Simulation summary

Q: What does rev-vdW-DF2 give for the band of the symmetric C-H stretch of CH3 bonded to N (2 modes per cell) at the reacting site after the step O-Hf(C5H5)(NMe2)2* → O-HfH(C5H5)(NMe2)* + MeN=CH2 (earlier: HfCp(NMe2)3 binds at O-H and loses NMe2 as HNMe2) on hydroxylated α-cristobalite SiO2(101) (single silanols, 4.9 OH/nm²) (1.6 nm² cell) (remark: not checked against measurements; the product may have lower forms)?
A: The IR band intensity per simulation cell (electric field along the surface normal) is 34 km/mol.

Q: What does GGA-PBEsol give for the band of the Si-H stretch of SiH bonded to three Si (2 modes per cell) at the reacting site after the step SiH3CH3(g) → SiH2CH3* + H* (at two bonded surface atoms (bare Si and bare Si)) on otherwise H-terminated Si(110) (1.3 nm² cell) (remark: not checked against measurements; the product may have lower forms)?
A: The IR band intensity per simulation cell (electric field along the surface normal) is 14 km/mol.